DFT results

r²SCAN, intrinsic part, bands filled at 300 K run on V9InSn2 (#165) finished: intrinsic spin Hall conductivity calculated with r²SCAN = -171 ħ/e S/cm, unconventional spin Hall conductivity (r²SCAN, spin polarisation along the spin flow) = 46 ħ/e S/cm
r²SCAN, intrinsic part, bands filled at 300 K run on Ge2Sb2Te2Se3 (#164) finished: intrinsic spin Hall conductivity calculated with r²SCAN = 26 ħ/e S/cm, unconventional spin Hall conductivity (r²SCAN, spin polarisation along the spin flow) = 9 ħ/e S/cm